Calculated properties

Task: estimate the r²SCAN+U result for KPb2PuBr8 [P2/m].
Answer: mean Bader charge (K) 0.85 e, mean Bader charge (Pb) 1.24 e, mean Bader charge (Pu) 1.96 e and mean Bader charge (Br) -0.66 e